monazite terbium phosphate was studied in HSE06 (remark: 4f levels left out), where its computed smallest direct gap equals 7.80 eV and its computed Eg (with SOC) equals 7.73 eV.
Within HSE06 with spin-orbit coupling where it matters, at 300 K, SrB2O4 (strontium metaborate) [Pbcn, No. 60] is found to have a HSE06 hole DOS mass of 5.21 mₑ.
Within HSE06, Al2Ga4O9 [C2/m, No. 12] is found to have a mean atomic volume of 10.1 Å³/atom.
Within r2SCAN+rVV10, HgIn4SeTe2 [P2/m, No. 10] is found to have an elongation of the Wulff shape of 1, a flatness of the Wulff construction of 1.01, a weighted surface energy γ̄ (Wulff shape) of 0.433 J/m^2, an E_f of a 5 nm nanoparticle of -0.245 eV atom⁻¹ and a sphericity of the equilibrium crystal shape of 0.92.
AgZnGaTe3 [Cc] was studied in HSE06, where its computed bandgap equals 1.11 eV.
Within r2SCANh, GeO24Si5Zn12 [P1, No. 1] is found to have a net magnetization of 0.00 μ_B/atom.
Mg2GeO4 (magnesium orthogermanate) [Fd-3m, No. 227] was studied in r2SCAN (remark: with most of the surface rearranged), where its contribution of {001} to the surface area of the equilibrium crystal shape (ECS) equals 36.8 %.
NSb2Zr6 [C2/m, No. 12] was studied in r2SCAN, where its shear modulus μ equals 60 GPa and its Young's modulus E equals 155 GPa.